Computed values

rhombohedral AlInAsSb (No. 160), substitutional silicon impurity at the arsenic site (Si_As), 14.3% Si / GGA-PBEsol / average DOS within approximately ±0.4 eV of the Fermi level: 0.428 states/eV per atom
tetragonal Ga₃Ta (No. 139) / DFT-LDA / average DOS within approximately ±0.4 eV of the Fermi level: 0.263 states/eV per atom
W2CSi (P-6m2) / SCAN / average DOS within approximately ±0.4 eV of the Fermi level: 0.361 states/eV per atom
cubic Fe₄TaCa (No. 216) / GGA-PBE / average DOS within approximately ±0.4 eV of the Fermi level: 0.748 states/eV per atom / near-EF spin polarization: 0.46 % / maximum local spin moment: 1.819 Bohr magnetons
cubic RuMoV₂ (No. 225) / r²SCAN / average DOS within approximately ±0.4 eV of the Fermi level: 0.587 states/eV per atom
monoclinic BiPb₂Hf₂Sr₂ (No. 9) / AM05 / average DOS within approximately ±0.4 eV of the Fermi level: 0.716 states/eV per atom
orthorhombic W₂NbTaSe₈ (No. 25), substitutional bismuth impurity at the selenium site (Bi_Se) (site 3 of 4), 1 in 16 / PBE+D3(BJ) / average DOS within approximately ±0.4 eV of the Fermi level: 0.317 states/eV per atom
orthorhombic W₃NbSe₈ (No. 25) / rVV10 / average DOS within approximately ±0.4 eV of the Fermi level: 0.323 states/eV per atom
triclinic Zr₈CN₇ (No. 2), substitutional oxygen impurity at the nitrogen site (O_N) (site 2 of 4), 1 in 14 / r²SCAN / average DOS within approximately ±0.4 eV of the Fermi level: 0.295 states/eV per atom
1T-niobium disulphide, neutral sulfur self-interstitial (Sᵢ), under +1% of biaxial strain in the (0001) plane, 27-atom cell / r2SCAN+rVV10 / average DOS within approximately ±0.4 eV of the Fermi level: 0.348 states/eV per atom
orthorhombic MoNbS₄ (No. 51) / optB88-vdW / average DOS within approximately ±0.4 eV of the Fermi level: 0.459 states/eV per atom
tetragonal Al₂SbBi (No. 99) / PBE+D3 / average DOS within approximately ±0.4 eV of the Fermi level: 0.228 states/eV per atom